Computed values

Formula, Symmetry, System, Method, Work function [eV]
Mn-Rh compound Mn3Rh, Pm-3m, "(111) surface plane, film thickness 4.1 Å", HISS, 5.03